First-principles data

CdHg2Zn2Te5 [R3m] was studied in PBE0-1/3, where its calculated band gap equals 2.03 eV.

TiAu2 [I4/mmm] (+2.4% biaxial strain parallel to (100)) was studied in PBEsol+DMFT, where its calculated band gap equals 0.00 eV.

Within r²SCAN+D3(BJ), Sc3BrCl2I6 [Cm] is found to have a calculated band gap of 2.67 eV.

Zn2GeSiAs4 [I-4] was studied in HSE06, where its calculated band gap equals 1.44 eV.

MgCu2SnSe3Te [Cm] was studied in sX-LDA, where its calculated band gap equals 1.02 eV.

K3AlP2 [Ibam] (+2.4% biaxial strain parallel to (001)) was studied in r2SCAN, where its calculated band gap equals 1.08 eV.

Within HSE06, LiZnInSe3 [P1] is found to have a calculated band gap of 2.28 eV.

HgPbS2 [Cm] was studied in DD-RSH-CAM, where its calculated band gap equals 2.03 eV.

FeNiZn2 [P4/mmm] was studied in PBEsol, where its calculated band gap equals 0.00 eV.

Within PBEsol, Cd3Zn2Se2Te3 [R3m] is found to have a calculated band gap of 0.32 eV.

Within HSE06, Au3Ag2In [P-6m2] is found to have a calculated band gap of 0.00 eV.

β-moly disilicide (sheared by +3.6% between the [1-100] and [0001] axes) was studied in r2SCAN (remark: doubtful: the gap is so narrow that the bands may be crossed or inverted), where its calculated band gap equals 0.11 eV.

Within mBJ, YScAl2N4 [C2/m] is found to have a calculated band gap of 1.71 eV.

NiAuPb2 [P-3m1] (-2.4% biaxial strain parallel to (10-10)) was studied in PBEsol, where its calculated band gap equals 0.00 eV.

Within mBJ, SrB2Se4 [Cccm] (same cell size and shape as SrB2S4) is found to have a calculated band gap of 2.05 eV.

Within LMBJ, GaI (gallium(I) iodide) [C2/m] is found to have a calculated band gap of 1.06 eV.

BaPd2P2 [P4/mmm] (on the lattice of CaPd2P2) was studied in HSE06, where its calculated band gap equals 0.00 eV.

AgCuMgSnTe4 [I-4] (-2% uniaxial strain along [001]) was studied in LDA, where its calculated band gap equals 0.00 eV.

Within DD-RSH-CAM, Cs2AuBr [P4/mmm] (same cell size and shape as Cs2AuCl) is found to have a calculated band gap of 3.11 eV.

PdNi4 [I4/m] was studied in AM05, where its calculated band gap equals 0.00 eV.

Within PBEsol, AlSiP [R3m] is found to have a calculated band gap of 1.00 eV.

Within HSE06, ordered Ga0.625In0.375N [P3m1] is found to have a calculated band gap of 1.44 eV.

Cd3HgSe4 [I-42m] was studied in TASK, where its calculated band gap equals 1.36 eV.

Within GW (G0W0 from HSE06), Na2CuSbS4 [I-42m] is found to have a calculated band gap of 2.16 eV.